The (100) surface of Gd3MgO in Pm-3m was studied in RPBE, where its H adsorption energy (RPBE) equals -0.56 eV. The (001) surface of LaPr3Co8Sb8 in P4/mmm was studied in r2SCAN, where its hydrogen adsorption energy calculated with the r²SCAN functional equals -0.16 eV, its sulfur adsorption energy calculated with the r²SCAN functional equals -1.61 eV and its E_ads(H) − E_ads(S) (r2SCAN) equals 1.45 eV. Zn₃PtSr₂ in Cm was studied in r2SCAN, where its magnetization M equals 0.00 μB/atom. Within PBEsol, GdAuZn2 in Cmcm is found to have a magnetization M of 1.81 μB/atom. A neutral N vacancy in Ga₂MgGeN₄ in I4̄2m was studied in r2SCAN, where its total magnetic moment difference (cell with one vacancy minus perfect cell) equals 1 Bohr magnetons. Within HSEsol, ZnCa₄O₅ in R3̄m is found to have a calculated energy gap of 5.03 eV. Within r2SCAN+rVV10, WBaO₃ in Pm3̄m is found to have a magnetization M of 0.00 μB/atom. Cd₂Ge₂As₃P in C2 was studied in r2SCAN+rVV10, where its calculated energy gap equals 0.44 eV. In₂ZnGeN₄ in I4̄2m was studied in HSE06, where its atomic volume equals 13.3 Å3/atom. Within r2SCAN, Cu₁₃Pt₂(221) in P1̄ is found to have a work function φ of 4.91 eV. Bi₈La₁₀O₂₇ in P1 was studied in HSE06, where its calculated direct band gap equals 2.22 eV. TiMgN₂(101̄4) in R3̄m (sites: 2) was studied in the study of adsorption in the RPA (on RPBE's orbitals and r2SCAN+rVV10's structures), where its RPA adsorption energy of CO equals -0.19 eV and its RPA site-preference energy of CO (top minus best other site) equals -0.57 eV.